SrMgZn2 in Amm2 by MACE-MPA-0 (machine-learned potential) => modulus of rigidity (Hill average) 13.58 GPa, Young's modulus (Voigt–Reuss–Hill average) 35.16 GPa, Poisson's ratio (Voigt–Reuss–Hill average) 0.295, polycrystalline longitudinal sound velocity 3.423 km s⁻¹, transverse elastic wave velocity in the polycrystal 1.846 km s⁻¹, Debye temperature Θ_D from the average sound velocity 209.0 K
rhombohedral cadmium zinc sulfide (CdZn4S5) in #160 by PET-OMAD-S (machine-learned potential) => modulus of rigidity (Hill average) 28.77 GPa, Young's modulus (Voigt–Reuss–Hill average) 76.07 GPa, second-order elastic constant C11 110.0 GPa, second-order elastic constant C12 54.25 GPa, second-order elastic constant C13 44.56 GPa, second-order elastic constant C33 136.2 GPa
tetragonal In5As2Sb3 in #119 by PBEsol => modulus of rigidity (Hill average) 22.18 GPa, Young's modulus (Voigt–Reuss–Hill average) 57.52 GPa, second-order elastic constant C11 81.53 GPa, second-order elastic constant C12 23.49 GPa, second-order elastic constant C13 37.29 GPa, second-order elastic constant C33 65.24 GPa
MgZrFe4 in F-43m by EAM (force field) => modulus of rigidity (Hill average) 88.03 GPa, Young's modulus (Voigt–Reuss–Hill average) 228.0 GPa, second-order elastic constant C11 286.9 GPa, second-order elastic constant C12 134.8 GPa, second-order elastic constant C44 97.08 GPa, Poisson's ratio (Voigt–Reuss–Hill average) 0.295